Cs3NiO4 (I-42m)
functional: r2SCAN+rVV10
total magnetic moment per atom: 0.00 μB per atom